compound, symmetry, system, theory, remark, result
W3VN4, "Pmm2, orthorhombic", "Va_W^{×} center (site 2 of 3), supercell of 32 atoms", r²SCAN+SOC, -, N(E) within ~0.4 eV of E_F 0.389 states/eV per atom
WMo3Ru4, P-6m2, "(11-20) surface, 5.5 Å film", HSE, -, N(E) within ~0.2 eV of E_F 0.712 states/eV per atom
Co3Cs2S4, "C2/m, monoclinic", -, r²SCAN, -, calculated widest band gap in the vicinity of the Fermi level 0.209 eV; calculated energy of the lowest unoccupied state relative to the highest occupied state 0.209 eV
ordered In0.125Ga0.875N, "Pm, monoclinic", "Mg_Ga center (site 2 of 7), 1/14 substitution", HSE, -, ΔE_sub 1.7 eV
Mn3VTe8, "R-3m, rhombohedral", "nanosheet, N = 2 layers", rVV10, -, N(E) within ~0.2 eV of E_F 0.504 states/eV per atom; spin polarization near the Fermi level 43.32 %; max. atomic spin moment m_s 3.153 Bohr magnetons
orthorhombic perovskite NbKO3, -, "Hf_K center, 25% Hf substitution", SCAN0, "doubtful: a hybrid seldom loses a moment, so this one has probably kept a false state from its start", calculated widest band gap in the vicinity of the Fermi level 3.940 eV; calculated energy of the lowest unoccupied state relative to the highest occupied state 0.000 eV; net spin magnetization integrated over the cell 0.000 Bohr magnetons; max. atomic spin moment m_s 0.046 Bohr magnetons
MgLaZnIn, F-43m, "(110) surface, 10.2 Å film", r²SCAN+SOC, -, WF 3.8 eV
Zr4CoAg, P4/mmm, "(110) surface, 6.8 Å film", GGA-PBEsol, -, average nearest-neighbour interatomic distance 2.758 angstrom; distance between the top and bottom atomic planes of the slab 4.451 angstrom; shortest nearest-neighbor distance 2.555 angstrom
ordered Ta0.25Nb0.75Au2, "Immm, orthorhombic", -, PET-OMat-S (machine-learned potential), -, bulk modulus B_0 182 GPa
NbTi2CN2, "I4/mmm, tetragonal", -, OFR2, -, N(E) within ~0.4 eV of E_F 0.385 states/eV per atom
matlockite-type YOCl, -, -, LAK, -, calculated bandgap 5.8 eV
(001)-oriented SbP5 surface, "P21/m, monoclinic", film 16.3 angstroms in thickness, r²SCAN, -, WF 4.8 eV
GaInNSb, "Pmn21, orthorhombic", "Si_N center, 1/8 substitution", GGA-PBEsol, -, ΔE_sub 0.1 eV
AlTi2, "I4/mmm, tetragonal", -, LDA, -, N(E) within ~0.4 eV of E_F 0.922 states/eV per atom
(11-20)-oriented Ni2PtSi4 surface, "R-3m, rhombohedral", film 9.2 angstroms in thickness, GGA-PBEsol, -, WF 5.0 eV
cubic antiperovskite SnSr3O, -, -, GGA-PBEsol, -, volume 27 Å3/atom
Ba2Cu2SO3, Fmmm, -, HSE12s, -, N(E) within ~0.4 eV of E_F 0.215 states/eV per atom; Voigt–Reuss–Hill shear modulus 42.53 GPa; aggregate Young's modulus Y (VRH) 109.5 GPa; frequency of the highest optical mode at Γ in the computed cell 571.4 cm-1; Poisson's ratio (Voigt–Reuss–Hill average) 0.288; isotropic aggregate V_P 4.996 km/s
SnAg2SbTe4, "P2/m, monoclinic", "Va_Ag^{×} center (site 1 of 2), 32-atom cell, μ_i = μ_i(pure element)", PET-MAD-S 1.6 (machine-learned potential), -, formation enthalpy 0.1 eV
(100)-oriented Zn2MgSe3 surface, "I-4m2, tetragonal", film 4.0 angstroms in thickness, HSE, -, E_vac − E_VBM 6.6 eV
(001)-oriented Pt8Te surface, "I4/mmm, tetragonal", film 4.0 angstroms in thickness, GGA-PBEsol, -, specific surface energy 1.8 J m-2
CoRuHfSc, "F-43m, cubic", "Ir_Co center, 1/8 substitution", LDA (VWN), doubtful, net spin magnetization integrated over the cell 0.001 Bohr magnetons
Al2NiRu2, "I4mm, tetragonal", "Al_Ru^{×} center (next to 8 Al, 1 Ni and 5 Ru), 25-atom cell, μ_i = μ_i(pure element)", HSE, doubtful: it includes the strain energy of another functional's geometry, formation enthalpy 0.1 eV
PdYBa2O6, "Fm-3m, cubic", "Va_Pd^{×} center, supercell of 40 atoms", HSE, -, N(E) within ~0.4 eV of E_F 0.657 states/eV per atom
Mo3V, "Fm-3m, cubic", -, r²SCAN, -, unit-cell edge length a 6.213 angstrom; calculated density 9.383 g/cm3; average nearest-neighbour interatomic distance 2.690 angstrom; shortest nearest-neighbor distance 2.690 angstrom
Ga3Fe, "P42/mnm, tetragonal", "Hf_Ga center (2-fold site), 1/24 substitution", LDA, doubtful, net spin magnetization integrated over the cell 0.217 Bohr magnetons; max. atomic spin moment m_s 0.036 Bohr magnetons
AlB2-type YB2, P6/mmm, "In substituting for Y, 1 in 8", r²SCAN, -, unit-cell edge length a 3.263 angstrom; c lattice constant 3.884 angstrom; mean distance between the dopant and its 12 nearest neighbours 2.733 angstrom; ΔV/V (per-atom volumes) -1.731 %
SiO2, "C2/m, monoclinic", "Br_O center (site 4 of 8), 1/24 substitution", GGA-PBEsol, -, ΔE_sub 5.7 eV
Co3Ti4, "R-3, rhombohedral", "Hf_Ti center (next to 7 Co and 7 Ti), 1/16 substitution", r²SCAN, -, unit-cell edge length a 11.38 angstrom; c lattice constant 5.246 angstrom; mean distance between the dopant and its 14 nearest neighbours 2.842 angstrom; ΔV/V (per-atom volumes) 1.512 %
Ga2Cs2As2O, -, "(110) thin film, approximately 8 Å thick, indexed in the ordered unit cell, with Tl on the outermost Cs sites", HSE, -, E_vac − E_VBM 4.9 eV
AgScP2Se6, "P-31c, trigonal", "nanosheet, N = 3 layers", r²SCAN+D3(BJ), -, E_vac − E_VBM 5.9 eV
ordered Sn0.5Ge0.5Te, "R3m, rhombohedral", "nanosheet, 1L", HSE, -, calculated bandgap 0.7 eV
Al2InVSr2S8, "P-42m, tetragonal", -, r²SCAN, -, net magnetization 0.1 μ_B/atom